DFT results

Calculations on zinc zirconate [#62] with MACE-MPA-0 (machine-learned potential) yield a volume of 11.9 Å³ per atom. With DFT (r2SCAN), we obtain for MgCd3Te4 [#156] a volume of 34.9 Å³ per atom.